Calculations on the reaction SiHCl2* → SiHCl* + Cl* on Ru/Si-terminated CsCl-type RuSi(110) with rev-vdW-DF2 yield a Si-Cl distance in the transition state (breaking bond) of 2.83 Å, a magnitude of the transition state's imaginary frequency (rigid slab) of 35 cm-1, a net Bader charge on the adsorbate in the transition state of -0.15 e and a zero-point correction to the forward barrier of -0.03 eV.

Calculations on an In atom (bonded to 5 O; 3.77 Å from the defect) at interstitial H (charge -1; as H on metal; nearest metals In at 2.1 Å, In at 2.2 Å, In at 2.2 Å, In at 2.9 Å and Zn at 2.9 Å) in amorphous In-Ga-Zn oxide (In:Ga:Zn = 5:1:6) with HSE06 on r²SCAN geometries (remark: such values missed their lab check, which had only other elements; a learned potential made the glass; usually not the lowest form at this charge) yield a quadrupole coupling C_Q of ¹¹⁵In of 202 MHz.

With HISS, we obtain for an N vacancy near the interface of pseudomorphic Al0.25Ga0.75N on GaN(0001) (3.5 Å into the Al0.25Ga0.75N from interface 1, the Ga face, (0001), of GaN against Al0.25Ga0.75N, at a site bonded to 1 Al + 3 Ga) (remark: one site in one model; the same calculation in HSE06 missed its lab check) a transition level above valence band of GaN (+3/+1) of 1.05 eV, a transition level above valence band of GaN (+1/0) of 3.75 eV and a transition level above valence band of GaN (0/-1) of 3.91 eV.

With r2SCAN, we obtain for a Zn atom (bonded to 4 O; 3.78 Å from the defect) at an O vacancy (charge +2; the missing O was bonded to 1 Ga and 3 Zn; nearest metals Zn at 2.1 Å, Zn at 2.6 Å, Zn at 2.7 Å, Ga at 2.9 Å and In at 3.5 Å) in amorphous-phase InGaZnO$_4$ (remark: such values missed their lab check; a learned potential made the glass) a quadrupole coupling C_Q of ⁶⁷Zn of 30.7 MHz and a field-gradient asymmetry η of 0.40.

With scalar-relativistic PBE0, we obtain for an isolated pair of neutral O and Cs atoms (lowest electronic state found, head-on collision, by centre-of-mass energy) (remark: not checked against measurements) a distance of closest approach (at 1000 eV) of 0.4766 Å and a distance of closest approach (at 3000 eV) of 0.3106 Å.

With r²SCAN+rVV10, we obtain for an unsupported (110) nanosheet comprising 8 cationic layers of m-HfO$_2$ (P21/c) (with 1 × (O added as a peroxide) on each face per 38 Å² cell) (remark: not checked against measurements) a spacing between cation layers 1 and 2 (counted from the surface, mean of both faces) of 1.231 Å, a spacing between cation layers 2 and 3 (counted from the surface, mean of both faces) of 2.252 Å, a spacing between cation layers 3 and 4 (counted from the surface, mean of both faces) of 1.441 Å and a spacing between cation layers 4 and 5 (counted from the surface, mean of both faces) of 2.153 Å.

With HSE06, we obtain for HfIr3B4 (P63/m) (r2SCAN structure) a product ρλ of resistivity and mean free path (constant mean free path, along a) of 30.4 ×10⁻¹⁶ Ω m², a product ρλ of resistivity and mean free path (constant mean free path, along c) of 12.6 ×10⁻¹⁶ Ω m² and a product ρλ of resistivity and mean free path (constant mean free path, from the conductivity's mean over directions) of 20.7 ×10⁻¹⁶ Ω m².

Calculations on the reaction [C2H3O2]* + Ru(EtCp)2 → EtCp* + [C2H3O2]Ru(EtCp) (Ru(EtCp)2 = bis(ethylcyclopentadienyl)ruthenium) at a full inhibitor layer of acetic acid (bound by AcOH + OH* → C2H3O2* + H2O; 3.4 per nm²) on OH-terminated amorphous SiO$_2$ (4.1 OH nm⁻²) (1.45 nm² cell, gas at 10 Pa) with transition-state theory on HSE06-D3(BJ)//r²SCAN+rVV10 (remark: not checked against measurements; from a constrained structure, not a true saddle; one patch of a glass that a learned potential made; the slab has a lower form; with estimated vibrations) yield a log10 of the net rate per site in s⁻¹, ignoring competing reactions (150 °C) of -34.5, a log10 of the net rate per site in s⁻¹, ignoring competing reactions (250 °C) of -28.6 and a log10 of the net rate per site in s⁻¹, ignoring competing reactions (350 °C) of -24.5.

Calculations on a polar Pca2_1 Hf$_{0.5}$Zr$_{0.5}$O$_2$(001) slab between the (111) faces of two copper electrodes shorted together (8 cation planes thick, ordered alloy, fcc Cu strained to fit the film, abrupt single-domain model, polarization counted from cubic fluorite, planes counted from the interface that the polarization points away from) with r²SCAN+rVV10 (remark: not checked against measurements) yield a density of states at the Fermi level in cation plane 7 of 0.0052 per eV per cation and a density of states at the Fermi level in cation plane 8 of 0.097 per eV per cation.

With PBEsol ΔSCF on r²SCAN geometries, we obtain for P on Al's site in α-Al2O3 (R-3c) (charge -4, atom: P with 2 O at 1.81 to 2.05 Å and 2 Al at 2.23 to 2.27 Å, part of the defect) (remark: such values missed their lab check, which had only other elements) a core-level P 2p binding-energy shift (relative to P on Al's site at charge +2) of -10.33 eV.

With r2SCAN, we obtain for Hf-doped wurtzite Al$_{0.75}$Sc$_{0.25}$N with Hf on 6.25% of cation sites and charge-compensating vacancies on 2.08% of cation sites ((0001) film at -3% biaxial strain, one quasi-random Al32Sc12Hf3N48 cell) (remark: not checked against measurements) a lattice constant a of 3.178 Å and a lattice constant c of 5.104 Å.

Calculations on a surface F atom (bonded to Al, and to Hf of the adsorbate; 0.2 Å below the adsorbate-free surface's top heavy atom; one of 2 alike) beside intact adsorbed HfCl4 on AlN(0001), with three F for every four top Al atoms (coverage 1.00 per nm²) with HSE06 ΔSCF on r²SCAN+rVV10 geometries (remark: its lab check passed, but had no case like this; the slab has an unscreened polarization field; the slab's own field lowers the top's lines by roughly 0.55 eV against the substrate's; a bond of the surface opens) yield a core-level F 1s binding energy (from the vacuum level of the adsorbate-free surface, calibrated to one measured line) of 692.43 eV.

Calculations on a single Ru atom adsorbed on a free-standing 1H-MoS$_2$ monolayer containing one substitutional Re at one Mo site (where it lands) with r²SCAN+rVV10 (remark: this method missed its lab check) yield a distance from the sheet's mid-plane of 2.64 Å.

Calculations on a t-Hf$_{0.5}$Zr$_{0.5}$O$_2$ (110) slab in vacuum (P42/nmc, 6 cation layers) (indexed on a 3.6 × 3.6 × 5.2 Å cell, Hf and Zr in alternate planes, with 2 × (O added as a peroxide) on each face per 26 Å² cell) with r²SCAN+rVV10 (remark: not checked against measurements; it may have no barrier to the lower form; only metastable) yield a mean bond length of O bound to 4 cations (at the surface) of 2.19 Å, a mean Bader charge of O bound to 4 cations (at the surface) of -1.35 e, a mean bond length of peroxide O bound to 1 cation (at the surface) of 1.96 Å, a mean Bader charge of peroxide O bound to 1 cation (at the surface) of -0.59 e, a mean bond length of peroxide O bound to 2 cations (at the surface) of 2.14 Å and a mean Bader charge of peroxide O bound to 2 cations (at the surface) of -0.65 e.

With r²SCAN+rVV10, we obtain for Au3 cluster on Al(111) (lowest form found, unreacted with the surface) (remark: this method missed its lab check) a binding energy per atom against isolated adatoms (positive if bound) of 0.14 eV, an energy to detach one atom as an isolated adatom of 0.22 eV, an energy per atom relative to the bulk metal of -0.02 eV and a binding energy per atom against free atoms (positive if bound) of 3.83 eV.

Calculations on RuO4 adsorbed on a full inhibitor layer of trichloro(propyl)silane (bound by Si(nPr)Cl3 + H* → SiC3H7Cl2* + HCl; 2.6 per nm²) on amorphous Si3N4 with 4.3 NH2 and 4.3 NH per nm² (1.16 nm² cell, gas at 10 Pa) with transition-state theory on rev-vdW-DF2//r²SCAN+rVV10 (remark: not checked against measurements; one patch of a glass that a learned potential made; the slab has a lower form; with estimated vibrations) yield a log10 of the equilibrium fractional coverage by the intact molecule, ignoring reactions (250 °C) of -8.8.

Calculations on the aqueous cleavage of the Ge-Cl bond of Ge(OH)3-Cl by water (3 further explicit waters, in pure water, an alternative to the lowest path found, associative path) with r²SCAN-D4/SMD//B3LYP-D4 (remark: this method missed its lab check) yield a Gibbs energy barrier at 25 °C (largest rise from the reactants or any minimum reached first) of 19.6 kJ/mol.

With r2SCAN, we obtain for an O atom (bonded to 3 Ga; 2.61 Å from the defect) at interstitial H (charge -1; as H on metal; nearest metals Ga at 1.5 Å, Ga at 2.5 Å, In at 2.5 Å, Ga at 3.0 Å and Ga at 3.2 Å) in In-Ga-O in the amorphous phase (In:Ga at. ratio 1:5) (remark: not checked against measurements; a learned potential made the glass; usually not the lowest form at this charge; includes a lasting rearrangement of the glass; without the cell's charged background, about 0.2 eV higher per unit of positive charge; with the core hole its sign may differ) an initial-state O 1s binding-energy shift (relative to its element's mean in the defect-free film) of 0.24 eV and an initial-state O 1s binding-energy shift (relative to the same atom without the defect) of 0.22 eV.

With harmonic transition-state theory on rev-vdW-DF2, we obtain for MoOI* → MoO* + I* on the Si-terminated (10$\bar{1}$1) surface of hexagonal MoSi$_2$ (remark: this method missed its lab check on barriers) a log10 of the forward rate constant in s⁻¹ (200 °C) of 3.5, a log10 of the forward rate constant in s⁻¹ (300 °C) of 5.0 and a log10 of the forward rate constant in s⁻¹ (400 °C) of 6.1.

With r²SCAN-D4/SMD//B3LYP-D4, we obtain for the bond-cleaving attack of water, assisted by ethylenediamine (en), on the Si–N bond of the Si3N4 cluster model Si(NH$_2$)$_3$-N(SiH$_3$)$_2$ in the aqueous phase (3 further explicit waters, etchant at 1 mol/L, a second alternative to the lowest path found, associative path) (remark: this method missed its lab check; ωB97M-V's Si-N barriers are far below those from measured etch rates) a Gibbs energy barrier at 25 °C (largest rise from the reactants or any minimum reached first) of 76.6 kJ/mol.

With HSE06 (partly with r²SCAN force constants) + T-matrix and Boltzmann transport, we obtain for a P substitutional on O (P$_{\mathrm{O}}$) in B1 magnesium oxide (charge -1, no free-carrier scattering) (remark: the same calculation in r2SCAN missed its lab check on dopants that give free carriers; the defect's scattering is probably a little low) a lattice thermal conductivity at 300 K (1e17 defects/cm³) of 54.8 W/(m K), a lattice thermal conductivity at 300 K (1e18 defects/cm³) of 54.5 W/(m K), a lattice thermal conductivity at 300 K (1e19 defects/cm³) of 51.9 W/(m K), a lattice thermal conductivity at 300 K (1e20 defects/cm³) of 39.1 W/(m K) and a lattice thermal conductivity at 300 K (1e21 defects/cm³) of 20.5 W/(m K).

With r2SCAN, we obtain for tetragonal (P42/nmc) Hf0.5Zr0.5O2 with Ca on 3.12% of the cation sites and compensating vacancies on 1.56% of the O sites (clamped to the polar phase's (111) plane at 0% biaxial strain, in its own lowest orientation, one quasi-random Zr16Hf15CaO63 cell) (remark: not checked against measurements) a mean optical permittivity of 4.85.

Calculations on the Si–H bond-breaking reaction of the model silicon cluster SiH(SiH$_3$)$_2$-H with water in the aqueous phase (3 further explicit waters, in pure water, associative path) with DLPNO-CCSD(T)/CBS//B3LYP-D4 plus ωB97M-V/SMD solvation (remark: this method missed its lab check) yield a Gibbs energy barrier at 25 °C (largest rise from the reactants or any minimum reached first) of 145.0 kJ/mol and a log10 of the Eyring rate per bond in s⁻¹ (25 °C, in pure water) of -12.6.

With TASK on r²SCAN+rVV10 geometries, we obtain for MoS$_2$ (2H polytype, P63/mmc) containing 7.7×10²⁰ V atoms per cm³ on 4.17% of its Mo lattice sites (bulk layered crystal, periodic array of neutral dopants, at the undoped r2SCAN+rVV10 lattice, no spin-orbit coupling) (remark: not checked against measurements) a dopant scattering potential for holes (rms matrix element times cell volume, between states 0.66 Å⁻¹ apart and 0.62 eV from the band edge) of 87 eV Å³.